Calculated properties

Formula, Symmetry, Case, Theory, Remark, Result
ordered Sn₀.₄₃₇₅Ge₀.₅₆₂₅, "P3m1, no. 156", "neutral germanium vacancy (site 9 of 9), supercell of 48 atoms, under germanium-rich conditions", r²SCAN+D3(BJ)-ATM, doubtful: it includes the strain energy of another functional's geometry, defect formation energy 1.65 eV
Sn2Si5C2Ge5, P1, -, PBEsol, -, "near-Fermi-level density of states (DOS, window half-width ≈ 0.4 eV) 0.145 states/eV per atom"